With transition-state theory on optB88-vdW//r2SCAN+rVV10, we obtain for methoxo(methyl)bis(methylcyclopentadienyl)hafnium adsorbed on amorphous HfO<sub>2</sub> with a surface F density of 6.7 nm⁻² (supercell area of 1.19 nm²) (remark: not checked against measurements; one patch of a glass that a learned potential made; the slab has a lower form) a Arrhenius activation energy of molecular desorption (250 °C) of 1.90 eV, a log10 of the rate constant of molecular desorption in s⁻¹ (150 °C) of -2.1, a log10 of the rate constant of molecular desorption in s⁻¹ (250 °C) of 2.2, a log10 of the rate constant of molecular desorption in s⁻¹ (350 °C) of 5.2 and a log10 of the rate constant of molecular desorption in s⁻¹ (450 °C) of 7.3.
Calculations on the reaction MoOF3* + H2 → MoHF3(OH)* on O-MoOF<sub>3</sub>*-bearing amorphous Al<sub>2</sub>O<sub>3</sub> surface with 7.2 OH per nm², made by O-H* + MoOF<sub>4</sub> → O-MoOF<sub>3</sub>* + HF (supercell area of 1.11 nm²) with r2SCAN+rVV10 (remark: one patch of a glass that a learned potential made; the slab has a lower form) yield a H-O distance at the transition state (a bond that the reaction forms) of 1.24 Å, a Mo-H distance at the transition state (a bond that the reaction forms) of 1.83 Å, a H-H distance at the transition state (a bond that the reaction breaks) of 1.07 Å and a lower bound on the transition state's imaginary frequency of 1560 cm-1.
With transition-state theory on r2SCAN+rVV10, we obtain for HfCl4 adsorbed on a full inhibitor layer of ethanol (bound by EtOH → C2H5O* + ½ H2; 7.8 per nm²) on uncovered cubic TaN(100) in a distorted form (10 Pa gas pressure, 1.54 nm² cell) (remark: not checked against measurements; its electronic state is in doubt; the ideal slab's distortion is peculiar to this cell; with estimated vibrations) a log10 of the equilibrium fractional coverage by the intact molecule, ignoring reactions (250 °C) of -9.9.
With transition-state theory on rev-vdW-DF2//r2SCAN+rVV10, we obtain for the reaction Ru(tmm)(CO)3 → Ru(tmm)(CO)2* + CO* (Ru(tmm)(CO)3 = tricarbonyl(trimethylenemethane)ruthenium) at a full inhibitor layer of diethyl disulfide (bound by Et2S2 → 2 C2H5S*; 2.8 per nm²) on bare (100) face of TiN (10 Pa gas pressure, 1.78 nm² cell) (remark: not checked against measurements; with estimated vibrations) a log10 of the reverse rate constant in s⁻¹ (250 °C) of -0.6.
Calculations on Mo(C6H6)2 adsorbed on a full inhibitor layer of acetylacetone (enol) (bound by Hacac + NH2* → C5H7O2* + NH3; 3.4 per nm²) on amorphous Si<sub>3</sub>N<sub>4</sub> film surface with NH<sub>2</sub> and NH site densities of 4.3 and 4.3 nm⁻², respectively (supercell area of 1.16 nm²) with transition-state theory on optB88-vdW//r2SCAN+rVV10 (remark: not checked against measurements; a structure isn't fully relaxed; one patch of a glass that a learned potential made; the slab has a lower form; with estimated vibrations) yield a Arrhenius activation energy of molecular desorption (250 °C) of 0.65 eV, a log10 of the rate constant of molecular desorption in s⁻¹ (150 °C) of 8.6, a log10 of the rate constant of molecular desorption in s⁻¹ (250 °C) of 10.2 and a log10 of the rate constant of molecular desorption in s⁻¹ (350 °C) of 11.1.
Calculations on the reaction C4H7O2* → C3H7* + CO2 at a full inhibitor layer of butanoic acid (bound by nPrCOOH → C4H7O2* + ½ H2; 6.1 per nm²) on clean Cu(111) (supercell area of 1.48 nm²) with r2SCAN+rVV10 (remark: this method missed its lab check on layers' densities and losses; the gaseous product is hardly bound there) yield a reaction energy (to the adsorbed products) of 2.32 eV.
Calculations on B2H6 adsorbed on Si<sub>0.5</sub>Ge<sub>0.5</sub>(100)-(2×1) with the dangling bond of each dimer atom saturated by one H (10 Pa gas pressure, 1.22 nm² cell) with transition-state theory on r2SCAN+rVV10 (remark: not checked against measurements; one random arrangement of the alloy) yield a log10 of the equilibrium fractional coverage by the intact molecule, ignoring reactions (250 °C) of -8.8.
Calculations on tricarbonyl(2,3-dimethylbutadiene)ruthenium adsorbed on uncovered WC(0001) terminated by W (10 Pa gas pressure, 0.88 nm² cell) with transition-state theory on r2SCAN+rVV10 (remark: not checked against measurements) yield a log10 of the equilibrium fractional coverage by the intact molecule, ignoring reactions (250 °C) of 0.0.
Calculations on the reaction CH3O3S* + H2O → MeSO3H + OH* at a full inhibitor layer of methanesulfonic acid (bound by MeSO3H → CH3SO3* + ½ H2; 5.7 per nm²) on clean Ru(0001) (supercell area of 1.57 nm²) with rev-vdW-DF2//r2SCAN+rVV10 (remark: r2SCAN+rVV10 missed its lab check on layers' densities and losses; the reference surface relaxed to a lower form) yield a reaction energy (from the separated reactants to the adsorbed products) of 0.26 eV, a reaction energy (from the separated reactants to the separated products) of 1.32 eV and a desorption energy of the gaseous product of 1.05 eV.
Calculations on the reaction O-[C4H12NSi]* + HfCl4 → O-HfCl3* + [C4H12NSi]Cl at a full inhibitor layer of bis(dimethylamino)dimethylsilane (bound by SiMe2(NMe2)2 + H* → SiC4H12N* + C2H7N; 1.4 per nm²), less one molecule per cell, on Cu2O(100) with 5.6 bridging OH per nm² (a model of copper's native oxide) (1.43 nm² cell, gas at 10 Pa) with transition-state theory on optB88-vdW//r2SCAN+rVV10 (remark: not checked against measurements; with estimated vibrations) yield a log10 of the rate constant of the reaction from the adsorbed state in s⁻¹ (250 °C) of -6.8.
With transition-state theory on rev-vdW-DF2//r2SCAN+rVV10, we obtain for the reaction O-[C3H9Si]* + Ru(EtCp)2 → O-Ru(EtCp)* + [C3H9Si]EtCp (Ru(EtCp)2 = bis(ethylcyclopentadienyl)ruthenium) at a full inhibitor layer of (dimethylamino)trimethylsilane (bound by SiMe3(NMe2) + H* → SiC3H9* + C2H7N; 2.8 per nm²), less one molecule per cell, on hydroxylated wurtzite ZnO(0001) (5.6 bridging OH/nm²) (10 Pa gas pressure, 1.44 nm² cell) (remark: not checked against measurements; from a constrained structure, not a true saddle; the final products' energy is unknown; the polar slab has an unscreened field; with estimated vibrations) a log10 of the net rate per site in s⁻¹, ignoring competing reactions (150 °C) of -49.7, a log10 of the net rate per site in s⁻¹, ignoring competing reactions (250 °C) of -40.5 and a log10 of the net rate per site in s⁻¹, ignoring competing reactions (350 °C) of -34.2.
Calculations on Mo(CO)6 adsorbed on a full inhibitor layer of benzenethiol (bound by PhSH → C6H5S* + ½ H2; 2.0 per nm²), less one molecule per cell, on clean W(110) (supercell area of 1.48 nm²) with rev-vdW-DF2//r2SCAN+rVV10 (remark: not checked against measurements; the adsorbed molecule has taken so much charge that it has all but reacted) yield a molecular adsorption energy (negative if bound) of -4.85 eV.
Calculations on the reaction MoO2Cl2 → MoOCl2* + O* at a full inhibitor layer of butanethiol (bound by BuSH → C4H9S* + H*; 4.4 per nm²), less one molecule per cell, on bare NiSi(010), in the setting Pnma, whose b is the shortest axis (1.13 nm² cell) with optB88-vdW//r2SCAN+rVV10 (remark: not checked against measurements; from a constrained structure, not a true saddle; the reference layer relaxed to a lower form; the slab has a lower form; the top may be a constrained point on the way into the layer) yield a transition-state energy (relative to the separated reactants) of -0.39 eV and a shift of the transition-state energy by the inhibitor (inhibited less uninhibited surface, each at its best site) of 1.15 eV.
With ωB97M-V//r2SCAN+rVV10, we obtain for the reaction HfCl4 → HfCl3* + Cl* (opening one of the surface's Si-O bonds) on α-cristobalite SiO2(101) with 4.9 OCH3 per nm² (1.63 nm² cell) (remark: r2SCAN+rVV10 missed its lab check on barriers; a higher saddle may lie on the way) an activation barrier (from the adsorbed state) of 1.71 eV and a transition-state energy (relative to the separated reactants) of 0.49 eV.
Calculations on the reaction C6H6N* + H2 → aniline + H* at a full inhibitor layer of aniline (bound by aniline + OH* → C6H6N* + H2O; 2.7 per nm²) on amorphous MoO<sub>3</sub> surface bearing 4.1 OH groups per square nanometer, a model of the native oxide on Mo metal (supercell area of 1.46 nm²) with rev-vdW-DF2//r2SCAN+rVV10 (remark: r2SCAN+rVV10 missed its lab check on layers' densities and losses; one patch of a glass that a learned potential made) yield a reaction energy (from the separated reactants to the adsorbed products) of 0.44 eV.
Calculations on the reaction HfCl4 → HfCl3* + Cl* at a full inhibitor layer of butylphosphonic acid (bound by BuPO3H2 → PC4H10O3* + ½ H2; 4.8 per nm²), less one molecule per cell, on clean Pt(111) (supercell area of 1.67 nm²) with r2SCAN+rVV10 (remark: an unconfirmed saddle; the reference layer relaxed to a lower form) yield a reacting Hf-Cl distance at the transition state of 3.48 Å and a reacting Cl-Pt distance at the transition state of 3.82 Å.